Within r2SCAN meta-GGA, the orthorhombic MnCoSi (100) surface (Mn-terminated, with Co beneath) is found to have a magnetization integrated within the sphere around each topmost Mn atom of 3.74 Bohr magnetons and a magnetization integrated within the sphere around each topmost Co atom of 1.22 Bohr magnetons.